First-principles data

Compound  Case  Functional  Remark  Shortest W–W bond length [Å]  Longest W–W bond length [Å]  Substrate–adsorbate bond distance d(W–F) [Å]
bare W(110)  surface W atom (bonded to 10 W, and to F of the adsorbate; level with the adsorbate-free surface's top heavy atom; one of 8 alike) beside reacted MoF6 (split into F4Mo (on W) and 2 × F (on W)), coverage 0.88 per nm²  r²SCAN+rVV10  other products may be lower  2.69  3.26  2.08